Simulation summary

We ran PET-OMat-S (machine-learned potential) on IrNi3Ge2Si2 (Pm) and found that its lowest optical phonon at the zone centre (negative if imaginary) is 102.7 cm⁻¹.

When Sr4Bi2O (I4/mmm) is calculated with r²SCAN, the lowest optical phonon at the zone centre (negative if imaginary) is -42.36 cm⁻¹.

We ran MACE-MPA-0 (machine-learned potential) on CuPt-ordered InGaP2 (R3m) and found that its lowest optical phonon at the zone centre (negative if imaginary) is 67.78 cm⁻¹.

When K2NaFeF6 (Fm-3m) (lattice parameters set to Rb2NaFeF6 values) is calculated with PBE, the lowest optical phonon at the zone centre (negative if imaginary) is -49.36 cm⁻¹.

When In7N2P3As2 (Imm2) is calculated with PET-OMat-S (machine-learned potential), the lowest optical phonon at the zone centre (negative if imaginary) is 35.51 cm⁻¹.

When wurtzite LiBr (P63mc) is calculated with PET-MAD-S 1.6 (machine-learned potential), the lowest optical phonon at the zone centre (negative if imaginary) is 43.42 cm⁻¹.

We ran MACE-MPA-0 (machine-learned potential) on RuB2 (Pmmn) (under uniaxial strain of +1% in the [001] direction) and found that its lowest optical phonon at the zone centre (negative if imaginary) is 147.1 cm⁻¹.

When InAlAsSb (Pmm2) (-0.75% isotropic strain within the (100) plane) is calculated with SevenNet-0+D3(BJ) (machine-learned potential), the lowest optical phonon at the zone centre (negative if imaginary) is 64.70 cm⁻¹.

When CuAu-ordered Ga2SbAs (P-4m2) is calculated with PBEsol, the lowest optical phonon at the zone centre (negative if imaginary) is 58.56 cm⁻¹.

When SnSi4Ge5 (I-4m2) (-3.6% biaxial strain in the (001) plane) is calculated with r²SCAN, the lowest optical phonon at the zone centre (negative if imaginary) is 54.23 cm⁻¹.

We ran BLYP on Ba2ZrTiO6 (Fm-3m) and found that its lowest optical phonon at the zone centre (negative if imaginary) is -67.01 cm⁻¹.

When a freestanding sheet of VTe2 is calculated with PBE, the lowest optical phonon at the zone centre (negative if imaginary) is 84.86 cm⁻¹.

When NiAs-type SnCu is calculated with PET-OMat-S (machine-learned potential), the lowest optical phonon at the zone centre (negative if imaginary) is 100.7 cm⁻¹.

When FeSe (P4/nmm) (under uniaxial strain of +3% in the [110] direction) is calculated with rev-vdW-DF2 (remark: doubtful), the lowest optical phonon at the zone centre (negative if imaginary) is 141.1 cm⁻¹.

We ran PET-OMAD-S+D3(BJ) (machine-learned potential) on SrHfSb2Te2 (P4mm) (-2.25% biaxial strain in the (100) plane, other dimensions held) and found that its lowest optical phonon at the zone centre (negative if imaginary) is 64.02 cm⁻¹.

When rutile TiO2 (sheared by +5.4% between the [110] and [001] axes) is calculated with rigid-ion Morse (force field), the lowest optical phonon at the zone centre (negative if imaginary) is 223.1 cm⁻¹.